Computed values

1. dissociation of adsorbed CHCHC into adsorbed CCHC and H on CN-precovered Rh(111) (2.0 CN per nm²), cell cross-section 1.01 nm^2: rev-vdW-DF2 (remark: not checked against measurements) ΔE_rxn (species adsorbed separately) 0.35 eV
2. fragmentation of adsorbed Co(CO)3 into Co(CO)2 and CO adspecies on Si-terminated CoSi2(111): harmonic transition-state theory on r2SCAN+rVV10//rev-vdW-DF2 (remark: the same calculation in rev-vdW-DF2 missed its lab check on barriers; no saddle, as the path falls straight to the products) base-10 logarithm of the forward reaction rate constant in s⁻¹ at 200 °C 11.9, base-10 logarithm of the forward reaction rate constant in s⁻¹ at 300 °C 11.9, base-10 logarithm of the forward reaction rate constant in s⁻¹ at 400 °C 11.9, log10 of the reverse rate constant in s⁻¹ at 300 °C, per site at unit coverages 0.2
3. amorphous SiO2 with 4.1 OH groups/nm², C atom (in a molecule with no bond to the surface; bonded to O and Ru; C-O 1.14 Å, C-Ru 1.93 Å; one of 2 alike) of intact adsorbed tricarbonyl(1,3-cyclohexadiene)ruthenium, adsorbed at an areal density of 0.69/nm²: HSE06 ΔSCF on r2SCAN+rVV10 geometries (remark: not checked against measurements; one small patch, and a learned potential made the glass; the surface is metastable, as it has a lower form) core-level C 1s binding-energy shift (relative to C bonded to O and Ru in gaseous Ru(chd)(CO)3) -0.29 eV
4. P substituting for Co at the coincidence interface of Si-terminated CoSi2(111) with Si-terminated 3C-SiC(111), one impurity atom per 1.10 nm², near-coincidence match of 9:13 surface cells, in-plane rotation 13.9°, misfit accommodated by straining SiC 1.5% and 1.5%: RPBE (remark: not checked against measurements; an idealized interface, with no sites tried inside the SiC) segregation energy at the most stable site, relative to a substitutional site in bulk CoSi2 (negative = favorable segregation) -0.29 eV
5. amorphous Al2O3/amorphous SiO2 heterostructure, Al atom (bonded to 1 H at 1.62 Å and 4 O at 1.74 to 1.94 Å; bonded to the added H; 1.2 Å into the amorphous Al2O3 from the interface) at interstitial H (charge -1; 0.5 Å into the amorphous Al2O3 from the interface) in a stack: r2SCAN ΔSCF on HSE06 geometries (remark: atoms' shifts narrowly missed their lab check; one small model of the interface; includes a wider rearrangement of the stack; the frozen core made Al's shifts 12% off in test molecules) Al 2p binding energy shift relative to the average inside the defect-free amorphous Al2O3 -0.74 eV
6. (110)-oriented silicon with hydrogen surface termination outside the reaction site, band of the antisymmetric deformation of CH3 bonded to Si (2 modes per cell) at the reacting site before the step SiH2CH3* → SiH* + CH4(g) (at two bonded surface atoms (Si-SiH2CH3 and Si-H)), supercell cross-section 1.3 nm²: r2SCAN+rVV10 (remark: not checked against measurements; this method's intensities are noisy on Si and Ge, and weak ones by twofold or more) IR intensity per cell with the field normal to the surface 3.5 km/mol
7. non-crystalline In–Ga–Zn oxide with [In]:[Ga]:[Zn] = 2:1:1, O atom (bonded to 2 In, 1 Ga and 1 Zn at 1.92 to 2.56 Å), undefected host, quenched structure no. 1: r2SCAN with semicore states (remark: such values missed their lab check; a learned potential made the glass) C_Q(¹⁷O) 3.68 MHz
8. the reaction MoI4* → MoI3* + I* on Mo/Si-terminated tetragonal MoSi2(110): optB88-vdW//rev-vdW-DF2 (remark: this method puts whole depositions too far uphill) ΔE_rxn (species adsorbed separately) 0.26 eV
9. a-Ga-Zn-O (cation ratio Ga:Zn = 1:1), Zn atom (neighbours O at 1.80, 1.88 and 1.98 Å; nearest metal Zn at 2.71 Å; 2.51 Å from the defect) at an O vacancy (charge +2; the missing O was bonded to 2 Ga and 2 Zn; nearest metals Ga at 1.8 Å, Ga at 2.4 Å, Zn at 2.5 Å, Zn at 2.8 Å and Zn at 2.8 Å): r2SCAN ΔSCF (remark: not checked against measurements; a learned potential made the glass; includes a lasting rearrangement of the glass; without the cell's charged background, about 0.2 eV higher per unit of positive charge) Zn 2p core-level shift (CLS) from the mean Zn binding energy in the pristine film 0.42 eV
10. MoZn7 (Fm-3m), r2SCAN structure: r2SCAN + spin-orbit coupling + Boltzmann transport with a constant mean free path (remark: the same calculation in r2SCAN missed its lab check) effective carrier density derived from the magnitude of the averaged Hall coefficient at 295 K 2.39 ×10²² cm⁻³, Hall mobility μH at 295 K per nanometer of mean free path 1.59 cm²/(V s)
11. unsupported 8-cation-layer (011) slab cleaved from ferroelectric o-HfO2 (Pca21), c is the polar axis, no adsorbates, in-plane lattice allowed to relax, areas and surface polarity labels refer to the as-cut slab: r2SCAN+rVV10 (remark: not checked against measurements; the film left that phase as it relaxed, and what it became depends on the search) mean cation–O bond length for 3-coordinate O on the positively polarized surface 2.12 Å, average net atomic charge (Bader) of oxygen with 3 cation neighbors at the polarization's positive face -1.31 e
12. the reaction MoCl5* + B* → MoCl4* + BCl* on Mo(110) precovered with 23.2 B per nm², 1.12 nm² cell: harmonic transition-state theory on r2SCAN+rVV10//rev-vdW-DF2 (remark: the same calculation in rev-vdW-DF2 missed its lab check on clean surfaces' barriers; an adsorbed state may be short-lived; the barrier may be too low, as DFT didn't follow the whole path; DFT didn't follow the whole path) log10 of the reverse rate constant in s⁻¹ at 300 °C, per site at unit coverages -14.2
13. the gas-phase dissociation AlH2(NH2) → AlH2 + NH2: r2SCAN-D4//ωB97X-D3(BJ) (remark: not checked against measurements) BDE(0 K) 4.41 eV
14. oxygen vacancy in TiN(001)/m-HfO2(010)/TiN(001) stack with 7.5 extra O atoms per nm², in m-HfO2, 4.6 Å from the outermost atomic plane of the electrode at interface 1, coordinated by 4 Hf, 9.4×10¹³ cm⁻²: LAK (remark: one site in one model; only metastable here) charge state at the electrode Fermi level 1 e, electron transfer to the electrode from the defect (QTAIM/Bader), number of electrons 0.38
15. O segregated at the Σ5 (210)[001] symmetric tilt grain boundary in fcc Ir, one solute per 0.83 nm² of boundary area: RPBE (remark: only its sign in r2SCAN was checked against measurements; a lower, rearranged form isn't counted; the fracture surfaces are metastable) Rice-Wang embrittlement energy per solute atom, signed negative for embrittlers and positive for cohesion enhancers, solute at its lowest-energy site on either fracture surface -2.85 eV
16. non-crystalline In–Ga–Zn oxide with [In]:[Ga]:[Zn] = 1:1:2, O atom (bonded to 3 In and 1 Zn; 3.44 Å from the defect) at interstitial H (charge +1; as a hydroxyl; nearest metals Zn at 2.4 Å, Zn at 2.6 Å, Zn at 2.9 Å, In at 2.9 Å and In at 3.4 Å): LAK on r2SCAN geometries (remark: such values missed their lab check; a learned potential made the glass) C_Q(¹⁷O) 1.51 MHz
17. InGaZnO4 (P2/m), lithium-silicon pair (Li(Zn)–Si(Ga)), Ga and Zn ordered in rows, charge +1, spin 1/2, about C1 symmetry, nucleus: O with 2 Ga at 1.86 to 2.08 Å and 2 Zn at 2.04 to 2.05 Å, 2.68 Å from the atom with the most spin: r2SCAN on HSE06 geometries (remark: in a test radical the isotropic part was over 25% off the all-electron value) isotropic hyperfine interaction with the oxygen-17 nucleus -3.32 MHz, b(¹⁷O) in A∥ = a + 2b -8.98 MHz
18. a-Si3N4 with 4.3 NH2/nm² and 4.3 NH/nm², tricarbonyl(trimethylenemethane)ruthenium adsorbed, at a gas pressure of 10 Pa, in a 1.16 nm² simulation cell: transition-state theory on HSE06-D3(BJ)//r2SCAN+rVV10 (remark: not checked against measurements; one patch of a glass that a learned potential made; the slab has a lower form) lg θeq for molecular adsorption at 250 °C, with no reactions considered -6.6
19. aqueous Si(OH)F2-H + OH⁻ reaction (Si-H bond broken), explicit solvation by 3 further H2O, 1 mol dm⁻³ etchant, by an associative mechanism: ωB97M-V/SMD//B3LYP-D4 (remark: this method missed its lab check) Gibbs free energy of the reactant complex relative to the separated reactants at 25 °C -37.2 kJ mol⁻¹, free energy of activation from the separated reactants to the first transition state at 25 °C (Si–O bond formation with 2 hydrogen transfers) 17.3 kJ mol⁻¹, free energy of intermediate 1 (adduct) at 25 °C with respect to the separated reactants -55.5 kJ mol⁻¹, Gibbs free energy of TS2 (Si–H bond cleavage) relative to the separated reactants at 25 °C 18.6 kJ mol⁻¹, relative Gibbs energy ΔG of INT2 (bond cleaved, incoming group bound to the central atom, 25 °C, separated reactants as zero) 4.9 kJ mol⁻¹, relative free energy of TS3 (2 H transfers, 25 °C, isolated reactants = 0) 11.2 kJ mol⁻¹
20. AlB2-type ZrB2: PBEsol cell parameter a 3.155 Å, c lattice constant 3.507 Å; vs experimental value: a = 3.17 Å (AlB2 type)
21. solid HfF4 (C2/c), etch reaction HfF4(s) + 2 CH3COOH(g) → HfF2(CH3COO)2(g) + 2 HF(g): ωB97M-V//r2SCAN+rVV10 (remark: only r2SCAN+rVV10 has a lab check's verdict) overall reaction energy, normalised to the number of atoms removed 2.78 eV
22. IrSi (Pnma), freestanding NW (wire axis ∥ [010], D = 0.74 nm), 10 atoms per unit cell, composition Ir5Si5: RPBE on rescaled r2SCAN geometries (remark: functionals differ widely on its moments; its moments gain little, and may vanish with more k-points) DOS at EF 0.630 states/(eV atom)
23. the gas-phase dissociative ionization e⁻ + BOF → BO⁺ + F + 2 e⁻: ωB97M-V//ωB97X-D3(BJ) (remark: not checked against measurements) thermochemical reaction threshold ΔE(0 K) 19.95 eV
24. Si(100)-(2×1) with Cl-Si-Si-Cl dimers versus OH-terminated amorphous SiO2 (4.1 groups/nm²), initial uptake of HfCl4 after the inhibitor (dimethylamino)trimethylsilane (100 Pa; a full layer wherever it stays), p_precursor = 10 Pa: transition-state theory on HSE06-D3(BJ)//r2SCAN+rVV10 (no better than guessing on published processes) (remark: r2SCAN+rVV10 missed its lab check on sticking probabilities; first steps on ideal surfaces, not a film's selectivity; one patch of a glass that a learned potential made; the limits are for a further step that takes 1 s or no time; the slab has a lower form; this approach missed its lab check on selectivity; uptake on Cl-terminated Si is rough; uptake on SiO2 may be too high) log10 relative uptake rate (Cl-terminated Si vs. SiO2, 150 °C, lower limit) -23.4, log10 relative uptake rate (Cl-terminated Si vs. SiO2, 250 °C, lower limit) -21.1, log10 uptake rate ratio (Cl-terminated Si/SiO2, 150 °C, upper bound) -13.8, log10 uptake rate ratio (Cl-terminated Si/SiO2, 250 °C, upper bound) -11.1